When a (10-10)-oriented surface of trigonal NbNi2TiZn2 (P-3m1) (14.7 Å film) is calculated with r²SCAN, the work function φ is 4.84 eV.
When a (010)-oriented surface of monoclinic Hf2NiP (P21/m) (5.3 Å film) is calculated with MS0, the work function φ is 3.56 eV.
When the (010) surface of Al2AsSb (R-3m) (3.8 Å film) is calculated with optB88-vdW, the work function φ is 4.89 eV.
When a (010)-oriented surface of monoclinic As2Ni3Sb2 (P21/c) (15.9 Å film) is calculated with BEEF-vdW, the work function φ is 4.85 eV.